Simulation summary

At the PET-OMat-S (machine-learned potential) level, titanium bismuth iron oxide (TiBi₂FeO₆) (No. 12) shows a Voigt–Reuss–Hill shear modulus of 48.84 GPa and an isotropic Young's modulus in the Voigt–Reuss–Hill (VRH) scheme of 99.06 GPa.

At the GW (G₀W₀@LDA) level, ordered K₀.₅Na₀.₅MgAs (No. 99) ((100) biaxial strain, ε = +3%) shows a calculated bandgap energy of 1.2 eV.

At the PBE level, Ag2MnV3O8 (R3m) (remark: not the ground state) shows a net magnetization of 0.6 Bohr magnetons per atom.

At the HSE06@PBE level, HfZr3O8 (P-4m2) (+2% uniaxial strain along [110]) shows a calculated bandgap energy of 6.0 eV.